DFT results

[HSE06 on r²SCAN geometries] SnO2:Sb (P42/mnm, 6.25% of the Sn sublattice, [Sb] = 1.7×10²¹ cm⁻³), neutral dopants arranged periodically, fixed undoped r2SCAN cell, without spin-orbit interaction (remark: not checked against measurements): ΔE_V on doping (host-core aligned) = -0.066 eV, band-unfolding weight of the VBM state = 99 %, Sb contribution to the valence band maximum = 0.0 %, change in CBM energy due to doping, with the host atom cores as reference = -0.410 eV, Bloch character retained by the conduction band edge = 97 %, atom-projected weight of Sb at the conduction band edge E_C = 7.4 %
[r2SCAN] In-Ga-Zn oxide (amorphous, 4:2:3 metal atomic ratio), In atom (bonded to 5 O; to 6 O without the defect; 2.06 Å from the defect) at an O vacancy (charge 0; the missing O was bonded to 2 In and 2 Zn; nearest metals In at 2.1 Å, Zn at 2.1 Å, Zn at 2.6 Å, In at 3.2 Å and In at 3.5 Å) (remark: such values missed their lab check, which had only other elements; a learned potential made the glass; it may ionize in a larger cell; includes a lasting rearrangement of the glass): ¹¹⁵In quadrupole coupling C_Q (eQV_zz/h) = 345 MHz, asymmetry η_Q of the quadrupole coupling tensor = 0.19
[HSE06 ΔSCF on r²SCAN+rVV10 geometries] β-Si3N4(0001) slab terminated by 6.0 NH2 and 6.0 NH per square nanometer of surface, Mo atom (in C10H24MoN3; bonded to 3 N, and to N of the surface) of the adsorbed product of the step N-H* + Mo(NtBu)2(NMe2)2 → N-Mo(NtBu)2(NMe2)* + HNMe2, coverage 0.67 × 10¹⁴ cm⁻² (remark: its lab check passed, but had no case like this; its calibration, in a metal, may not carry over; the product may have lower forms; less sure for a transition metal in a compound): Mo 3d5/2 core ionization energy (relative to the vacuum level of the surface with no adsorbate, calibrated using one experimental peak) = 235.01 eV
[DD-r²SCAN] monoclinic HfO2 (P21/c), interstitial N, net spin 0 μB at charge +1 and 1 μB at charge 0, in a metastable form at charge 0 (remark: depends on the cell's size; such values missed their lab check): E_opt (vertical), electron photoionization to the conduction band from charge 0 = 1.58 eV
[r²SCAN on r²SCAN+rVV10 geometries] clean wurtzite ZnO(10-10), N atom (in C6H18HfN3; bonded to 2 C and Hf) of the adsorbed product of the step Hf(NMe2)4 → Hf(NMe2)3* + NMe2*, coverage 0.75 × 10¹⁴ cm⁻² (remark: the product may have lower forms): Bader effective charge of nitrogen in the ground state = -1.29 e, final-state partial charge on N from Bader analysis, including the charge of the core hole = -1.20 e, change in adsorbate Bader electron population from the ground state to the core-hole state (overestimates electron transfer) = 0.26
[ωB97M-V//PBE0-D3(BJ)] gas-phase reaction CH2CO → CH2 + CO (remark: not checked against measurements): Δ_rH(298 K) = 337.6 kJ/mol
[r²SCAN ΔSCF on r²SCAN+rVV10 geometries] distorted, bare (100) slab of cubic TaN, C atom (in C4F2; bonded to F and 2 C) of reacted hexafluorobutadiene (split into C4F2 (on N and Ta) and 4 × F (on Ta)), coverage 0.65 × 10¹⁴ cm⁻² (remark: its lab check passed, but had no case like this; the thin slab distorts; the surface is metastable, as it has a lower form; the slab is probably too thin, so it may be 0.4 eV off; other products may be lower): BE(C 1s) relative to the Fermi edge with single-line experimental calibration = 286.10 eV
[a collision-limit estimate on PBE0-D3(BJ)] gas-phase reaction B(SiMe3)3 → B(SiMe3)2 + SiMe3 (remark: not checked against measurements): upper-limit estimate of log10(k_∞ / s⁻¹) at T = 200 °C = -16.3, upper-limit estimate of log10(k_∞ / s⁻¹) at T = 300 °C = -9.8, upper-limit estimate of log10(k_∞ / s⁻¹) at T = 400 °C = -5.2